Calculated properties

PBEsol run on Au-In-Ag compound Au3In2Ag [C2/m] finished: mean distance from the Ag site to its 8 nearest neighbours = 2.995 Å
PBEsol run on Au-Ag-Sn compound AuAg3Sn4 [P2/m] finished: mean distance from the Ag site to its 8 nearest neighbours = 2.834 Å
PBE run on Mn-Rh-Ag compound MnRhAg2 [Fm-3m], under 3 GPa pressure finished: mean distance from the Ag site to its 8 nearest neighbours = 2.744 Å